DFT results

Within ωB97X-D3(BJ), the vapor-phase oxidative addition (OA) step RhH(CO)3 + HF → RhH2F(CO)3 is found to have a F···H separation in the product after cleavage of this bond of 2.49 Å, a BO_Mayer(F–H) of the broken bond in the product of 0.00, a Rh-F distance in the product (new bond) of 1.98 Å, a Mayer's bond order for the new rhodium-fluorine bond in the reaction product of 0.64, a Rh-H distance in the product (new bond) of 1.55 Å and a Mayer's bond order for the new rhodium-hydrogen bond in the reaction product of 0.86. Within ωB97X-D3(BJ), the vapor-phase oxidative addition (OA) step Ru(CO)4 + HF → RuHF(CO)4 is found to have a F···H separation in the product after cleavage of this bond of 2.54 Å, a BO_Mayer(F–H) of the broken bond in the product of 0.00, a Ru-F distance in the product (new bond) of 2.01 Å, a Mayer's bond order for the new ruthenium-fluorine bond in the reaction product of 0.67, a Ru-H distance in the product (new bond) of 1.61 Å and a Mayer's bond order for the new ruthenium-hydrogen bond in the reaction product of 0.83.